Calculated properties

## PtGaSi (F-43m), Cu_{Si}, 1 out of 8
LDA results
DOS near E_F (about ±0.4 eV): 0.392 states/eV per atom

## YScRhPt (P4mm), neutral Sc-on-Y antisite, 32-atom cell
PBEsol results
DOS near E_F (about ±0.4 eV): 0.570 states/eV per atom

## NbFePd14 (P4/mmm), Au substituting for Pd (site 4 of 5), 1 in 28
r2SCAN results
DOS near E_F (about ±0.4 eV): 0.893 states/eV per atom
spin polarisation near the Fermi level: -12.44 %
net spin magnetic moment per cell: 9.035 μB
maximum atom-resolved spin moment: 3.602 μB

## La6Ge3I5 (P-1)
rev-vdW-DF2 results
DOS near E_F (about ±0.4 eV): 0.256 states/eV per atom

## Zr5Pb3Te (P63/mcm), neutral v_{Pb}, supercell of 36 atoms
r2SCAN+SOC results
DOS near E_F (about ±0.4 eV): 0.585 states/eV per atom

## BaSrPd2Ga2 (P-3m1), Si_{Ga}, 1 out of 8
HISS results
DOS near E_F (about ±0.4 eV): 0.593 states/eV per atom

## La3RhAg2In3 (P31m), neutral La vacancy, 27-atom cell
SOGGA results
DOS near E_F (about ±0.4 eV): 0.838 states/eV per atom

## Mg3RhPd2Ga3 (P-62m), neutral Rh_{Mg}, supercell of 27 atoms
r2SCAN results
remark: doubtful: the cells may differ in a second way, such as a distortion that only some of them made, so their differences needn't come from the stated change
DOS near E_F (about ±0.4 eV): 0.326 states/eV per atom

## Ti3MoC3N (R3m)
HSE06 results
DOS near E_F (about ±0.4 eV): 0.280 states/eV per atom

## Hf2Nb2VC5 (R-3m), neutral Va_{Hf}, supercell of 40 atoms
PBEsol results
DOS near E_F (about ±0.4 eV): 0.341 states/eV per atom

## Ti2V2AlN3 (P63/mmc)
HSEsol results
DOS near E_F (about ±0.4 eV): 0.371 states/eV per atom

## Sc2MoAl3 (R-3m), Hf substituting for Sc, 1 in 16
HSE06 results
DOS near E_F (about ±0.4 eV): 0.516 states/eV per atom

## TaCuAl6 (P4/mmm), neutral v_{Cu}, supercell of 32 atoms
r2SCAN-L results
DOS near E_F (about ±0.4 eV): 0.505 states/eV per atom

## V3TaNb2C6 (P-1), Zr_{Nb}, 1 out of 4
r2SCAN results
DOS near E_F (about ±0.4 eV): 0.423 states/eV per atom

## Sc5ZrN6 (C2/m)
PBEsol results
DOS near E_F (about ±0.4 eV): 0.126 states/eV per atom

## MnCoPtNi6 (Cm)
r2SCAN results
DOS near E_F (about ±0.4 eV): 0.929 states/eV per atom
spin polarisation near the Fermi level: -65.87 %
maximum atom-resolved spin moment: 3.610 μB

## Mo2Si5C7 (R3m), P substituting for Si (site 4 of 5), 20% P
HISS results
DOS near E_F (about ±0.4 eV): 0.221 states/eV per atom

## Ti2SiAsTe2, neutral v_{Te} in a sheet, supercell of 24 atoms
PBEsol results
DOS near E_F (about ±0.4 eV): 0.481 states/eV per atom

## ThSiSe (I4/mmm), neutral Se vacancy, 30-atom cell
HISS results
DOS near E_F (about ±0.4 eV): 0.195 states/eV per atom

## Ni2CuZn5 (I4/mmm), Li substituting for Cu, 1 in 4
AM05 results
DOS near E_F (about ±0.4 eV): 0.403 states/eV per atom

## Y4Ru3Rh (P4/mmm), Ag_{Ru} (site 2 of 3), 1 out of 12
HSE06 results
DOS near E_F (about ±0.4 eV): 0.440 states/eV per atom

## Sr9CaSi6 (C2/m)
r2SCAN results
DOS near E_F (about ±0.4 eV): 0.456 states/eV per atom

## Zr6PdSn2 (P31m), In substituting for Sn, 1 in 6
r2SCAN results
DOS near E_F (about ±0.4 eV): 0.909 states/eV per atom

## TiCuSb (I4/mmm), neutral Cu_{i}, supercell of 30 atoms
r2SCAN+SOC results
DOS near E_F (about ±0.4 eV): 0.606 states/eV per atom